Relaxed structures from a DFT study of ZrCp(NMe2)3 adsorbed on bare Ti(0001)

They can include metastable forms and reference structures, such as a clean host or a free molecule. Learned potentials proposed many of the starting structures, and made any amorphous part.

A slab (C11H23N3Ti64Zr, net moment 10.1 μB), relaxed in r2SCAN+rVV10 with the first 32 atoms held:
102
Lattice="11.7103 0 0 -5.8552 10.1414 0 0 0 31" pbc="T T F"
Ti 0 1.69 5
Ti 2.928 1.69 5
Ti 5.855 1.69 5
Ti 8.783 1.69 5
Ti -1.464 4.226 5
Ti 1.464 4.226 5
Ti 4.391 4.226 5
Ti 7.319 4.226 5
Ti -2.928 6.761 5
Ti 0 6.761 5
Ti 2.928 6.761 5
Ti 5.855 6.761 5
Ti -4.391 9.296 5
Ti -1.464 9.296 5
Ti 1.464 9.296 5
Ti 4.391 9.296 5
Ti 1.464 0.845 7.313
Ti 4.391 0.845 7.313
Ti 7.319 0.845 7.313
Ti 10.246 0.845 7.313
Ti 0 3.381 7.313
Ti 2.928 3.381 7.313
Ti 5.855 3.381 7.313
Ti 8.783 3.381 7.313
Ti -1.464 5.916 7.313
Ti 1.464 5.916 7.313
Ti 4.391 5.916 7.313
Ti 7.319 5.916 7.313
Ti -2.928 8.451 7.313
Ti 0 8.451 7.313
Ti 2.928 8.451 7.313
Ti 5.855 8.451 7.313
Ti -3.055 6.837 9.635
Ti 0.154 6.808 9.593
Ti 0.091 1.717 9.734
Ti 5.793 1.665 9.711
Ti 8.703 1.725 9.748
Ti -1.499 4.078 9.688
Ti 4.378 4.225 9.738
Ti 1.377 4.303 9.735
Ti 4.394 9.188 9.695
Ti 2.865 1.645 9.776
Ti 7.409 4.224 9.804
Ti 5.929 6.663 9.788
Ti 2.945 6.776 9.809
Ti -1.444 9.168 9.789
Ti -4.375 9.412 9.784
Ti 1.554 9.353 9.829
Ti -1.372 6.064 11.594
Ti 10.226 0.783 11.786
Ti 4.341 0.78 11.909
Ti 2.871 3.374 11.866
Ti 5.871 3.381 11.891
Ti 0.053 8.349 11.912
Ti 5.929 8.432 11.852
Ti 7.214 0.988 11.961
Ti -0.101 3.432 12.019
Ti 1.422 5.934 11.986
Ti 4.423 5.915 11.951
Ti -3.018 8.386 11.981
Ti 7.582 5.845 12.068
Ti 2.952 8.502 12.121
Ti 8.942 3.353 12.167
Ti 1.361 0.924 12.371
C -0.269 5.224 13.478
C -2.355 6.508 13.544
C -0.808 6.66 13.509
C -2.688 5.021 13.703
H 1.662 9.101 13.692
N 3.704 9.869 13.783
C -1.361 4.238 13.88
H 7.715 0.764 14.049
H 0.684 5.135 14.034
C 2.312 9.903 14.205
H -2.785 7.189 14.285
H -0.422 7.311 14.298
H 5.431 8.759 14.343
Zr 10.704 1.718 14.368
H 8.297 4.796 14.495
N 1.123 1.101 14.554
C 4.42 8.952 14.706
H -4.343 9.17 14.679
H 3.911 7.984 14.797
H 2.54 2.649 14.981
H -1.287 3.942 14.954
H 0.878 3.164 15.061
C 1.541 2.306 15.283
H 2.171 9.687 15.27
C -4.165 10.082 15.252
H 2.776 0.052 15.357
H 7.703 2.704 15.411
H 4.479 9.383 15.722
N 9.513 1.891 16.094
C 8.192 2.417 16.346
H -4.593 9.954 16.261
H 1.534 2.147 16.37
H 7.546 1.676 16.845
H 8.223 3.304 17
H -0.552 1.077 17.13
C 10.15 1.469 17.321
H 9.586 0.67 17.831
H 10.259 2.297 18.04

A slab (C11H23N3Ti64Zr, net moment 7.6 μB), relaxed in r2SCAN+rVV10 with the first 32 atoms held:
102
Lattice="11.7103 0 0 -5.8552 10.1414 0 0 0 31" pbc="T T F"
Ti 0 1.69 5
Ti 2.928 1.69 5
Ti 5.855 1.69 5
Ti 8.783 1.69 5
Ti -1.464 4.226 5
Ti 1.464 4.226 5
Ti 4.391 4.226 5
Ti 7.319 4.226 5
Ti -2.928 6.761 5
Ti 0 6.761 5
Ti 2.928 6.761 5
Ti 5.855 6.761 5
Ti -4.391 9.296 5
Ti -1.464 9.296 5
Ti 1.464 9.296 5
Ti 4.391 9.296 5
Ti 1.464 0.845 7.313
Ti 4.391 0.845 7.313
Ti 7.319 0.845 7.313
Ti 10.246 0.845 7.313
Ti 0 3.381 7.313
Ti 2.928 3.381 7.313
Ti 5.855 3.381 7.313
Ti 8.783 3.381 7.313
Ti -1.464 5.916 7.313
Ti 1.464 5.916 7.313
Ti 4.391 5.916 7.313
Ti 7.319 5.916 7.313
Ti -2.928 8.451 7.313
Ti 0 8.451 7.313
Ti 2.928 8.451 7.313
Ti 5.855 8.451 7.313
Ti -1.466 4.077 9.621
Ti -3.081 6.897 9.633
Ti 0.13 6.784 9.705
Ti -1.447 9.186 9.737
Ti 1.389 9.341 9.738
Ti 4.451 9.319 9.716
Ti 8.707 1.617 9.818
Ti 2.971 1.686 9.766
Ti 5.927 1.674 9.777
Ti 0.048 1.774 9.813
Ti 4.464 4.236 9.75
Ti 1.417 4.293 9.804
Ti 7.441 4.294 9.764
Ti 2.906 6.659 9.768
Ti 5.786 6.767 9.766
Ti -4.369 9.382 9.793
Ti -1.659 5.905 11.592
Ti 2.911 8.452 11.807
Ti 4.471 0.757 11.927
Ti 10.286 0.854 11.921
Ti 2.955 3.421 11.897
Ti 5.961 3.356 11.905
Ti 5.903 8.448 11.946
Ti 1.499 0.933 11.995
Ti 8.905 3.339 11.963
Ti 4.358 5.902 11.983
Ti 7.316 5.94 11.961
Ti -2.892 8.451 11.981
Ti -0.063 3.619 12.054
Ti -0.023 8.285 12.071
Ti 1.387 6.016 12.208
Ti 7.32 0.705 12.297
C -1.524 4.706 13.535
C -2.484 5.915 13.488
C -1.569 7.155 13.488
C -0.093 5.218 13.724
C -0.159 6.756 13.887
H -2 7.973 14.087
H -3.272 5.906 14.25
H -1.874 3.97 14.267
N 7.773 0.793 14.449
H 9.691 1.737 14.393
H 0.458 4.744 14.547
H 3.876 10.107 14.506
H 2.851 5.846 14.598
Zr 1.163 8.845 14.742
C 9.185 0.859 14.84
H 4.331 0.393 14.928
H 6.011 1.896 14.853
H 7.496 2.849 14.921
H 0.036 6.943 14.967
C 7.058 1.866 15.156
H 4.329 6.524 15.289
C 3.249 6.389 15.465
N 2.57 7.647 15.637
H 9.31 0.948 15.929
C -1.522 10.07 15.918
H -2.453 9.487 16.006
N -0.35 9.24 16.103
H 7.099 1.724 16.247
H 3.135 5.741 16.348
H 4.285 0.732 16.67
C 3.031 8.344 16.823
H 4.093 8.622 16.757
H 2.464 9.277 16.979
H -1.318 7.912 17.434
C -0.419 8.545 17.374
H 0.449 7.898 17.517
H 2.892 7.74 17.732
H -0.462 9.248 18.22

The free adsorbate (C11H23N3Zr), relaxed in r2SCAN+rVV10:
38
C11H23N3Zr
Zr -0.008 0.249 -0.103
C -1.431 2.016 -1.332
C -1.174 2.515 -0.038
C 0.216 2.771 0.063
C 0.814 2.44 -1.174
C -0.2 1.964 -2.034
H -2.393 1.712 -1.715
H -1.903 2.662 0.745
H 0.723 3.155 0.936
H 1.864 2.512 -1.412
H -0.057 1.62 -3.047
C 0.035 -0.314 3.025
N -0.711 -0.17 1.798
C -2.137 -0.141 2.039
H -0.147 0.521 3.722
H -0.242 -1.238 3.558
H 1.105 -0.357 2.818
H -2.436 0.7 2.686
H -2.481 -1.064 2.531
H -2.69 -0.051 1.099
C 2.519 -1.539 -0.481
N 1.972 -0.311 0.059
C 3.017 0.512 0.624
H 3.269 -1.342 -1.262
H 3.016 -2.134 0.301
H 1.734 -2.154 -0.923
H 3.545 -0.012 1.435
H 3.774 0.791 -0.126
H 2.609 1.434 1.046
C -1.035 -2.459 -0.672
N -0.95 -1.148 -1.298
C -1.62 -1.162 -2.576
H -0.546 -3.23 -1.287
H -2.08 -2.77 -0.525
H -0.551 -2.459 0.31
H -1.169 -1.899 -3.257
H -2.682 -1.434 -2.474
H -1.567 -0.188 -3.06

A slab (C11H23N3Ti64Zr, net moment 9.2 μB), relaxed in rev-vdW-DF2 with the first 32 atoms held:
102
Lattice="11.6682 0 0 -5.8341 10.1049 0 0 0 30.8884" pbc="T T F"
Ti 0 1.684 4.982
Ti 2.917 1.684 4.982
Ti 5.834 1.684 4.982
Ti 8.751 1.684 4.982
Ti -1.459 4.211 4.982
Ti 1.459 4.211 4.982
Ti 4.375 4.211 4.982
Ti 7.293 4.211 4.982
Ti -2.917 6.737 4.982
Ti 0 6.737 4.982
Ti 2.917 6.737 4.982
Ti 5.834 6.737 4.982
Ti -4.375 9.262 4.982
Ti -1.459 9.262 4.982
Ti 1.459 9.262 4.982
Ti 4.375 9.262 4.982
Ti 1.459 0.842 7.287
Ti 4.375 0.842 7.287
Ti 7.293 0.842 7.287
Ti 10.209 0.842 7.287
Ti 0 3.369 7.287
Ti 2.918 3.369 7.287
Ti 5.834 3.369 7.287
Ti 8.751 3.369 7.287
Ti -1.459 5.895 7.287
Ti 1.459 5.895 7.287
Ti 4.375 5.895 7.287
Ti 7.293 5.895 7.287
Ti -2.917 8.421 7.287
Ti 0 8.421 7.287
Ti 2.918 8.421 7.287
Ti 5.834 8.421 7.287
Ti 0.158 6.805 9.531
Ti 0.094 1.721 9.648
Ti 5.764 1.653 9.625
Ti -1.516 4.067 9.628
Ti -3.091 6.84 9.569
Ti 4.375 9.141 9.633
Ti 2.839 1.66 9.697
Ti 8.697 1.697 9.701
Ti 4.337 4.21 9.666
Ti 7.376 4.18 9.737
Ti 1.358 4.299 9.654
Ti 5.867 6.583 9.679
Ti 2.948 6.754 9.711
Ti -1.448 9.148 9.727
Ti 1.573 9.306 9.738
Ti -4.36 9.402 9.678
Ti -1.37 6.074 11.512
Ti 10.262 0.742 11.728
Ti 5.973 8.35 11.71
Ti 4.312 0.835 11.816
Ti 2.838 3.371 11.787
Ti 5.828 3.36 11.805
Ti 4.405 5.87 11.849
Ti 0.048 8.349 11.84
Ti 7.154 0.969 11.865
Ti -0.097 3.436 11.924
Ti 1.458 5.908 11.898
Ti -3.017 8.377 11.894
Ti 7.568 5.814 11.983
Ti 2.96 8.46 12.017
Ti 8.892 3.316 12.105
Ti 1.414 0.94 12.321
C -0.273 5.221 13.385
H 1.581 9.297 13.438
C -2.364 6.466 13.472
C -0.831 6.641 13.451
C -2.689 4.981 13.655
N 3.698 9.868 13.686
C -1.348 4.212 13.798
H 7.769 0.967 13.898
H 0.709 5.126 13.912
C 2.293 10.01 14.039
H -2.846 7.176 14.166
H -0.431 7.309 14.231
Zr -0.939 1.732 14.296
H 5.339 8.649 14.312
N 1.186 1.105 14.489
H 8.266 4.756 14.47
H 3.75 7.887 14.549
C 4.297 8.851 14.598
H -4.375 9.106 14.583
H 2.668 2.597 14.935
H -1.246 3.911 14.881
H 1.012 3.175 15.026
H 2.062 9.749 15.087
C 1.649 2.289 15.239
C -4.149 10.005 15.176
H -3.051 10.056 15.29
H 7.842 2.741 15.455
H 4.256 9.195 15.652
N 9.643 1.847 16.106
H -4.593 9.886 16.188
H 1.637 2.108 16.331
C 8.336 2.409 16.382
H 7.666 1.666 16.865
H -0.399 0.937 17.113
H 8.399 3.281 17.068
C 10.274 1.37 17.321
H 9.671 0.581 17.82
H -1.248 2.183 18.062

A slab (C11H23N3Ti64Zr, net moment 1.9 μB), relaxed in vdW-DF2 with the first 32 atoms held:
102
Lattice="11.8977 0 0 -5.9488 10.3037 0 0 0 31.496" pbc="T T F"
Ti 0 1.717 5.08
Ti 2.975 1.717 5.08
Ti 5.949 1.717 5.08
Ti 8.924 1.717 5.08
Ti -1.487 4.294 5.08
Ti 1.487 4.294 5.08
Ti 4.461 4.294 5.08
Ti 7.436 4.294 5.08
Ti -2.975 6.869 5.08
Ti 0 6.869 5.08
Ti 2.975 6.869 5.08
Ti 5.949 6.869 5.08
Ti -4.461 9.445 5.08
Ti -1.487 9.445 5.08
Ti 1.487 9.445 5.08
Ti 4.461 9.445 5.08
Ti 1.487 0.859 7.43
Ti 4.461 0.859 7.43
Ti 7.436 0.859 7.43
Ti 10.41 0.859 7.43
Ti 0 3.435 7.43
Ti 2.975 3.435 7.43
Ti 5.949 3.435 7.43
Ti 8.924 3.435 7.43
Ti -1.487 6.011 7.43
Ti 1.487 6.011 7.43
Ti 4.461 6.011 7.43
Ti 7.436 6.011 7.43
Ti -2.975 8.586 7.43
Ti 0 8.586 7.43
Ti 2.975 8.586 7.43
Ti 5.949 8.586 7.43
Ti 0.177 6.934 9.73
Ti -3.136 6.974 9.743
Ti 4.428 9.31 9.747
Ti 8.794 1.811 9.805
Ti -4.518 9.575 9.846
Ti 2.936 1.631 9.903
Ti 5.925 1.606 9.898
Ti 0.126 1.794 9.853
Ti -1.522 4.141 9.863
Ti 4.418 4.258 9.856
Ti 7.53 4.323 9.908
Ti 1.383 4.354 9.89
Ti 5.992 6.737 9.882
Ti -1.458 9.312 9.938
Ti 1.634 9.48 9.877
Ti 3.025 6.885 9.953
Ti -1.389 6.242 11.737
Ti 10.387 0.806 11.777
Ti 5.911 8.62 11.934
Ti 2.897 3.362 12.021
Ti 5.982 3.408 12.003
Ti 4.368 0.801 12.093
Ti 7.553 0.859 12.105
Ti 4.515 5.918 12.089
Ti 1.487 5.998 12.145
Ti -3.152 8.574 12.078
Ti 0.158 8.555 12.065
Ti 7.702 5.923 12.224
Ti -0.14 3.504 12.278
Ti 9.051 3.41 12.399
Ti 1.322 0.826 12.626
Ti 3.101 8.561 12.593
C -0.337 5.421 13.741
C -2.449 6.675 13.73
C -0.911 6.845 13.723
C -1.459 4.426 14.035
C -2.783 5.195 13.978
H 0.57 5.336 14.358
H -2.943 7.406 14.377
H -0.514 7.549 14.457
Zr 10.467 0.49 14.553
N 0.858 0.743 14.815
H 8.442 4.996 14.818
N 3.466 8.749 14.761
H -1.341 3.822 14.937
H 5.315 7.675 14.895
H 7.572 2.382 15.002
H 0.755 2.867 15.097
H -4.707 8.958 15.08
H 1.499 9.515 15.125
C 4.372 7.77 15.438
C 1.234 1.997 15.547
H 2.319 2.16 15.515
H 3.914 6.772 15.473
H 1.726 7.821 15.608
C 2.203 8.809 15.567
C -4.485 9.905 15.574
H -3.393 10.007 15.628
N 9.296 1.578 15.915
C 8.014 2.281 15.997
H 8.129 3.289 16.427
H 4.587 8.072 16.477
H 7.297 1.734 16.631
H 0.935 1.948 16.605
H 2.409 9.127 16.6
H -4.864 9.863 16.609
H 10.831 0.853 17.212
C 9.909 1.455 17.251
H 10.185 2.434 17.674
H 9.235 0.956 17.963
